formula & case & method & remark & result \\
\hline
amorphous InGaZnO4 of low density (5.24 g/cm³) & O atom (bonded to 1 In and 2 Zn at 1.94 to 2.06 Å), defect-free, quenched sample 4 & r²SCAN with semicore states & such values missed their lab check; a learned potential made the glass & ¹⁷O QCC (C_Q) 5.27 MHz \\
amorphous In-Ga-Zn oxide (In:Ga:Zn = 1:3:2) & O atom (bonded to 1 In and 2 Ga; 2.18 Å from the defect) at interstitial H (charge +1; as a hydroxyl; nearest metals Ga at 2.4 Å, Zn at 2.5 Å, Ga at 2.9 Å, In at 3.0 Å and In at 3.0 Å) & r2SCAN & such values missed their lab check; a learned potential made the glass & ¹⁷O QCC (C_Q) 4.80 MHz; EFG tensor asymmetry 0.16 \\
amorphous 5:1:3 indium-gallium-zinc oxide & O atom (bonded to 1 In, 1 Ga and 2 Zn; 3.65 Å from the defect) at interstitial H (charge -1; as a hydroxyl; nearest metals Zn at 2.5 Å, Zn at 2.6 Å, Zn at 2.6 Å, In at 2.9 Å and In at 2.9 Å) & HSE06 on r²SCAN geometries & such values missed their lab check; a learned potential made the glass; metals trap two of the electrons, and in HSE06 such forms are almost never as stable as charge +1; includes a lasting rearrangement of the glass & ¹⁷O QCC (C_Q) 3.82 MHz \\
amorphous In-Ga-Zn oxide (In:Ga:Zn = 3:1:2) & O atom (bonded to 1 In, 1 Ga and 1 Zn at 1.82 to 2.26 Å), defect-free, quenched sample 2 & r2SCAN & such values missed their lab check; a learned potential made the glass & ¹⁷O QCC (C_Q) 3.96 MHz; EFG tensor asymmetry 0.37 \\